Simulation summary

* K2Sn2Se5 [C2/c]: r2SCAN+rVV10 calculated density 4.41 g/cm³, energy relative to competing phases -7 meV atom⁻¹, E_coh 3.32 eV per atom
* KNaPrNbO5 [P4/nmm]: r2SCAN volume per atom 15.2 Å3/atom
* LaCuGa2 [Cmcm], N at an interstitial site (N_i): r2SCAN interstitial nitrogen binding energy 1.04 eV, effective volume of one added nitrogen atom 2.0 Å3, change in total magnetic moment of the cell on adding one N atom 0.00 μ_B
* Ba16FeGe15Si16 [R3]: r2SCANh (remark: the magnetic order is undecided) magnetic moment per atom 0.08 Bohr magnetons per atom
* Cd4BeSe5 [I-4]: HSE06 calculated E_g (direct) 1.97 eV
* Ge5Te6 [P-31c]: r2SCAN bulk modulus B 24 GPa
* Na2AgSn2 [I41/amd], (101) surface: the study of adsorption in HSE06 (starting from r2SCAN+rVV10's structures) E_ads of COOH (HSE06) -0.96 eV, E_ads of HCOO (HSE06) -1.96 eV, COOH adsorption energy minus HCOO adsorption energy with the HSE06 hybrid functional 1.003 eV
* Rh2CdGa [P4/mmm]: r2SCAN enthalpy of formation -0.51 eV per atom